First-principles data

compound & symmetry & functional & result \\
\hline
C22H10F8 & P21/c & r²SCAN+rVV10 & average QTAIM charge of C 0.22 e; average QTAIM charge of H 0.06 e; average QTAIM charge of F -0.67 e \\
Zr$_5$Al$_3$N & P6$_3$/mcm & DFT (r2SCAN) & average QTAIM charge of Zr 1.14 e; average QTAIM charge of Al -1.29 e; average QTAIM charge of N -1.84 e \\
BaRhAs$_2$ & Fmm2 & DFT (r2SCAN) & average QTAIM charge of Ba 1.27 e; average QTAIM charge of Rh -0.25 e; average QTAIM charge of As -0.51 e \\
CuAsSe2 & Pna21 & DFT (r2SCAN) & average QTAIM charge of Cu 0.44 e; average QTAIM charge of As 0.53 e; average QTAIM charge of Se -0.49 e \\
CaRu$_2$Sn$_2$B & P4/mmm & DFT (r2SCAN) & average QTAIM charge of Ca 1.40 e; average QTAIM charge of Ru -0.49 e; average QTAIM charge of Sn -0.08 e; average QTAIM charge of B -0.26 e \\
thiourea phase V (CH$_4$N$_2$S) & - & r²SCAN+rVV10 & average QTAIM charge of C 0.97 e; average QTAIM charge of H 0.46 e; average QTAIM charge of N -1.30 e; average QTAIM charge of S -0.22 e \\
Cu$_5$Ga$_6$ & Immm & DFT (r2SCAN) & average QTAIM charge of Cu -0.17 e; average QTAIM charge of Ga 0.14 e \\
Mn$_2$FeRh$_3$ & P4/mmm & DFT (r2SCAN) & average QTAIM charge of Mn 0.81 e; average QTAIM charge of Fe 0.71 e; average QTAIM charge of Rh -0.77 e \\
KBaUBr6 & P-31c & r²SCAN+U & average QTAIM charge of K 0.87 e; average QTAIM charge of Ba 1.58 e; average QTAIM charge of U 2.03 e; average QTAIM charge of Br -0.75 e \\
LiAsSe$_2$ & Cc & DFT (r2SCAN) & average QTAIM charge of Li 0.90 e; average QTAIM charge of As 0.54 e; average QTAIM charge of Se -0.72 e \\
LiCuNp$_2$O$_2$Se$_2$ & P$\bar{4}$m2 & DFT (r2SCAN) & average QTAIM charge of Li 0.87 e; average QTAIM charge of Cu 0.25 e; average QTAIM charge of Np 2.02 e; average QTAIM charge of O -1.34 e; average QTAIM charge of Se -1.24 e \\
FeCo$_4$Ir$_{15}$ & P4/mmm & DFT (r2SCAN) & average QTAIM charge of Fe 0.92 e; average QTAIM charge of Co 0.64 e; average QTAIM charge of Ir -0.23 e \\
AgAuI$_2$Cl$_2$ & C2/c & r²SCAN+rVV10 & average QTAIM charge of Ag 0.51 e; average QTAIM charge of Au 0.46 e; average QTAIM charge of I -0.06 e; average QTAIM charge of Cl -0.42 e \\
GeTaTe4 & Cmc21 & r²SCAN+rVV10 & average QTAIM charge of Ge 0.22 e; average QTAIM charge of Ta 1.38 e; average QTAIM charge of Te -0.40 e \\
Y$_{11}$Co$_4$Zn$_9$ & Cmmm & DFT (r2SCAN) & average QTAIM charge of Y 1.46 e; average QTAIM charge of Co -1.35 e; average QTAIM charge of Zn -1.19 e \\
Pd$_{12}$PtZn$_3$ & P4/mmm & DFT (r2SCAN) & average QTAIM charge of Pd -0.13 e; average QTAIM charge of Pt -0.23 e; average QTAIM charge of Zn 0.58 e \\
CuTaO$_3$F & P$\bar{1}$ & r²SCAN+U & average QTAIM charge of Cu 1.33 e; average QTAIM charge of Ta 3.01 e; average QTAIM charge of O -1.19 e; average QTAIM charge of F -0.76 e \\
magnesium molybdate (MgMoO$_4$) & C2/c & r²SCAN+rVV10 & average QTAIM charge of Mg 1.78 e; average QTAIM charge of Mo 2.81 e; average QTAIM charge of O -1.15 e \\
La$_3$Mg$_4$Zn$_4$ & Immm & DFT (r2SCAN) & average QTAIM charge of La 1.16 e; average QTAIM charge of Mg 1.27 e; average QTAIM charge of Zn -2.14 e \\
Ga$_2$Te$_2$BrCl & Cm & r²SCAN+rVV10 & average QTAIM charge of Ga 0.95 e; average QTAIM charge of Te -0.39 e; average QTAIM charge of Br -0.51 e; average QTAIM charge of Cl -0.60 e \\
AgTi$_3$S$_6$ & R$\bar{3}$ & DFT (r2SCAN) & average QTAIM charge of Ag 0.58 e; average QTAIM charge of Ti 1.81 e; average QTAIM charge of S -1.00 e \\
NbV$_3$Ru$_6$ & P2$_1$/m & DFT (r2SCAN) & average QTAIM charge of Nb 1.24 e; average QTAIM charge of V 1.16 e; average QTAIM charge of Ru -0.78 e \\
SiAs$_4$Se$_8$ & F$\bar{4}$3m & r²SCAN+rVV10 & average QTAIM charge of Si 2.14 e; average QTAIM charge of As 0.67 e; average QTAIM charge of Se -0.60 e \\
Er$_2$Ti$_2$O$_5$S$_2$ & I4/mmm & DFT (r2SCAN) & average QTAIM charge of Er 2.08 e; average QTAIM charge of Ti 2.33 e; average QTAIM charge of O -1.25 e; average QTAIM charge of S -1.29 e \\
La12AlSi5 & Immm & DFT (r2SCAN) & average QTAIM charge of La 0.85 e; average QTAIM charge of Al -2.01 e; average QTAIM charge of Si -1.65 e \\
Zr$_3$In & I4/mmm & DFT (r2SCAN) & average QTAIM charge of Zr 0.47 e; average QTAIM charge of In -1.41 e \\
Ca2CoIr3Ga4 & P-4m2 & DFT (r2SCAN) & average QTAIM charge of Ca 1.45 e; average QTAIM charge of Co -0.08 e; average QTAIM charge of Ir -1.42 e; average QTAIM charge of Ga 0.36 e \\
MgRu$_3$Si$_2$ & P4/mmm & DFT (r2SCAN) & average QTAIM charge of Mg 1.58 e; average QTAIM charge of Ru -1.10 e; average QTAIM charge of Si 0.86 e \\
Na$_2$CdGeS$_4$ & I$\bar{4}$ & r²SCAN+rVV10 & average QTAIM charge of Na 0.87 e; average QTAIM charge of Cd 0.93 e; average QTAIM charge of Ge 1.47 e; average QTAIM charge of S -1.03 e \\
Y$_3$Se$_2$S & P$\bar{3}$m1 & DFT (r2SCAN) & average QTAIM charge of Y 1.70 e; average QTAIM charge of Se -1.65 e; average QTAIM charge of S -1.79 e \\
Mg$_2$ZnAl$_3$ & R$\bar{3}$m & DFT (r2SCAN) & average QTAIM charge of Mg 1.54 e; average QTAIM charge of Zn -1.42 e; average QTAIM charge of Al -0.55 e \\
As$_2$Te & P$\bar{3}$m1 & r²SCAN+rVV10 & average QTAIM charge of As 0.05 e; average QTAIM charge of Te -0.10 e \\